First-principles data

Mn2Sn (P63/mmc) | r²SCAN | interband ε2 (3 eV): 14 | interband ε2 (5 eV): 8.8
Ni2HfSi2 (I4/mmm) | r²SCAN | interband ε2 (0.5 eV): 43 | interband ε2 (0.75 eV): 24 | interband ε2 (1 eV): 16 | interband ε2 (1.25 eV): 14 | interband ε2 (1.5 eV): 11 | interband ε2 (2 eV): 13
SnHf6C (R-3) | r²SCAN | interband ε2 (0.5 eV): 40 | interband ε2 (0.75 eV): 42 | interband ε2 (1 eV): 33 | interband ε2 (1.25 eV): 25 | interband ε2 (1.5 eV): 21 | interband ε2 (2 eV): 21
AlAuPd4 (C2/m) | r²SCAN | interband ε2 (0.5 eV): 67 | interband ε2 (0.75 eV): 40 | interband ε2 (1 eV): 30 | interband ε2 (1.25 eV): 26 | interband ε2 (1.5 eV): 22 | interband ε2 (2 eV): 15
K3Pd2H4 (Cmcm) | r²SCAN | interband ε2 (3 eV): 1.6 | interband ε2 (5 eV): 2.2
BiAu6Ag (P4/mmm) | r²SCAN | interband ε2 (3 eV): 9.2 | interband ε2 (5 eV): 5.8
AgPtLa2 (P21/m) | r²SCAN | interband ε2 (3 eV): 7.4 | interband ε2 (5 eV): 5.9
ScY4Te5 (I4/mmm) | r2SCAN+rVV10 | interband ε2 (3 eV): 4.0 | interband ε2 (5 eV): 9.3
GaMoCo2 (P4/mmm) | r²SCAN | interband ε2 (0.5 eV): 37 | interband ε2 (0.75 eV): 45 | interband ε2 (1 eV): 42 | interband ε2 (1.25 eV): 39 | interband ε2 (1.5 eV): 28 | interband ε2 (2 eV): 21
ZnCo2La (R3m) | r²SCAN | interband ε2 (3 eV): 14 | interband ε2 (5 eV): 5.3
In2Ni (Fddd) | r²SCAN | interband ε2 (3 eV): 26 | interband ε2 (5 eV): 6.2
AlCu3Sc2 (P63/mmc) | r²SCAN | interband ε2 (3 eV): 7.2 | interband ε2 (5 eV): 7.4
SnGa2Ag5 (Immm) | r²SCAN | interband ε2 (0.5 eV): 119 | interband ε2 (0.75 eV): 79 | interband ε2 (1 eV): 49 | interband ε2 (1.25 eV): 39 | interband ε2 (1.5 eV): 29 | interband ε2 (2 eV): 16
Ni2LaSb2 (P4/nmm) | r²SCAN | interband ε2 (0.5 eV): 55 | interband ε2 (0.75 eV): 41 | interband ε2 (1 eV): 23 | interband ε2 (1.25 eV): 17 | interband ε2 (1.5 eV): 19 | interband ε2 (2 eV): 16
InAuCu2S4 (I-42m) | r²SCAN | interband ε2 (3 eV): 2.8 | interband ε2 (5 eV): 5.6
Ga2AuPd8 (C2/m) | r²SCAN | interband ε2 (0.5 eV): 66 | interband ε2 (0.75 eV): 54 | interband ε2 (1 eV): 45 | interband ε2 (1.25 eV): 32 | interband ε2 (1.5 eV): 26 | interband ε2 (2 eV): 17